H/Si(110) (H-capped everywhere but the reacting site), band of the umbrella of CH3 bonded to Ga (2 modes per cell) at the reacting site after the step Ga(CH3)3(g) → Ga(CH3)2* + CH3* (at two bonded surface atoms (bare Si and bare Si)), 1.3 nm² supercell / r²SCAN+rVV10 (remark: the product may have lower forms) / intensity-weighted ⟨ν̃_harm⟩: 1201 cm^-1 / ω_harm (D in place of H): 930 cm^-1
hydroxylated m-HfO2(-111) with 2.3 terminal and 2.3 bridging OH groups per nm², band of the antisymmetric Mo-O stretch of O bonded to Hf and Mo (one mode per cell) at the reacting site after the step O-MoO2Cl* + H2O → O-MoO2(OH)* + HCl (earlier: MoO2Cl2 binds at O-H and loses Cl as HCl), 1.3 nm² supercell / rev-vdW-DF2 (remark: such values missed their lab check in r2SCAN+rVV10; the product may have lower forms) / harmonic normal-mode frequency: 775 cm^-1
α-cristobalite SiO2(101) with 4.9 single silanols per nm², band of the Si-O stretch of OH bonded to Si (the lower in wavenumber of 2 such; 2 modes per cell) at the reacting site after the step O-Ru(C5H5)(CO)2* + H2O → O-Ru(OH)(CO)2* + CpH (earlier: RuCpEt(CO)2 binds at O-H and loses Et as C2H6), 1.6 nm² cell / r²SCAN+rVV10 (remark: such values missed their lab check in r2SCAN+rVV10; the product may have lower forms) / intensity-weighted ⟨ν̃_harm⟩: 924 cm^-1 / ω_harm (D in place of H): 932 cm^-1
wurtzite GaN (space group #186), N-site P next to Ga-site Be, charge 0, Cs symmetry, local vibrational mode: the 4th highest of 6, in a phonon gap / r²SCAN (remark: its lab check passed, but had no case like this) / mode frequency (harmonic): 419 cm^-1